an isolated pair of neutral V and I atoms, lowest electronic state found, classical scattering by the repulsive part of the potential, V striking I at rest, by laboratory energy | scalar-relativistic r2SCAN (remark: not checked against measurements) | elastic stopping cross section at 140 eV: 272 eV Å² | elastic stopping cross section at 420 eV: 499 eV Å² | elastic stopping cross section at 1401 eV: 852 eV Å² | elastic stopping cross section at 4204 eV: 1320 eV Å²
MgO [Fm-3m], Pb(Mg), ground-state structure at each charge state q | DFT (r2SCAN) (remark: not checked against measurements) | isotropic elastic dipole in charge state 0 (positive for lattice expansion): 21.2 eV
hydroxylated monoclinic ZrO2(-111), with 2.3 terminal OH, 2.3 bridging OH and 2.3 H2O per nm², etch step *Zr + *OH + HCl(g) → *Zr-Cl + H2O(g) (HCl turning OH into H2O), 1.33 nm² cell | r2SCAN+rVV10 (remark: not checked against measurements; no saddle was found) | reaction barrier relative to the initial structure of the pathway: 0.00 eV | overall activation energy (maximum energy rise from any state to any later state, desorption included): 1.19 eV
I adatom on the Al-terminated (100) surface of RuAl | detailed balance with unit sticking on rev-vdW-DF2 (remark: this method missed its lab check on binding energies) | log10 of the desorption rate constant in s⁻¹ at 200 °C: -18.8 | log10 of the desorption rate constant in s⁻¹ at 300 °C: -13.1 | log10 of the desorption rate constant in s⁻¹ at 400 °C: -9.1
an isolated pair of neutral Zn and Pb atoms, lowest electronic state found, head-on collision, by centre-of-mass energy | scalar-relativistic LDA (remark: not checked against measurements) | closest-approach distance at 300 eV: 0.918 angstrom | closest-approach distance at 1000 eV: 0.677 angstrom | closest-approach distance at 3000 eV: 0.499 angstrom
AlClF adsorbed on Al-terminated γ-TiAl(110) | rev-vdW-DF2 (remark: this method missed its lab check) | formation energy referenced to solid Al and gas-phase HCl, HF and H2: -3.77 eV
amorphous SiO2 film surface with an areal OH density of 4.1/nm², tricarbonyl(cycloheptatriene)molybdenum adsorbed on a full inhibitor layer of acetic acid (bound by AcOH + OH* → C2H3O2* + H2O; 3.4 per nm²), slab cell with a surface area of 1.45 nm² | transition-state theory on rev-vdW-DF2//r2SCAN+rVV10 (remark: not checked against measurements; one patch of a glass that a learned potential made; the slab has a lower form; with estimated vibrations) | Arrhenius desorption activation energy of the intact molecule at 250 °C: 0.52 eV | log10 of the rate constant for non-dissociative desorption in s⁻¹ at 150 °C: 11.7 | log10 of the rate constant for non-dissociative desorption in s⁻¹ at 250 °C: 12.9
Ru [P63/mmc], Hf on Ru's site at the I2 stacking fault on (0001) | PBEsol on r2SCAN geometries (remark: not checked against measurements) | segregation energy at the site closest to the fault plane (negative = bound): -0.550 eV
Si-I, Sn(Si)-Zn(Si) complex, charge -2, atom: Sn with 1 Zn at 2.52 Å and 3 Si at 2.54 Å, part of the defect | PBEsol ΔSCF on r2SCAN geometries (remark: such values missed their lab check, which had only other elements; one k-point can split like atoms by about 0.3 eV) | Sn 3d core-level binding energy shift relative to substitutional Sn on the Si site in charge state 0: -1.08 eV
single Ir adatom at an A-type step on Ir(111) with Zn in every other edge site | transition-state theory on r2SCAN+rVV10 (remark: this method missed its lab check on barriers; the adatom is metastable, as it's lower once it enters or rearranges the surface; the added element's arrangement is assumed) | hop frequency per pathway along the bottom of the step at 25 °C: 6.6e-12 s⁻¹ | hop frequency per pathway along the bottom of the step at 100 °C: 4e-07 s⁻¹ | hop frequency per pathway along the bottom of the step at 250 °C: 0.12 s⁻¹ | hop frequency per pathway along the bottom of the step at 400 °C: 120 s⁻¹
Hf0.5Zr0.5O2:Sc,P (3.12 and 3.12 cat%, respectively) in the monoclinic P21/c phase, zero pressure, one Hf15Zr15ScPO64 SQS | hybrid DFT (HSE06) (remark: not checked against measurements) | calculated energy gap (counting any defect levels): 5.48 eV
atomic iodine on the Si-terminated (011) face of IrSi (axes b < a < c), lateral cell area: 1.57 nm² | optB88-vdW//rev-vdW-DF2 (remark: not checked against measurements; lies above a mixture of thinner and denser layers in rev-vdW-DF2) | E_f per adsorbate at 8.3 nm⁻² (average, referenced to I2(g)): -1.16 eV | E_f per adsorbate at 8.9 nm⁻² (average, referenced to I2(g)): -1.08 eV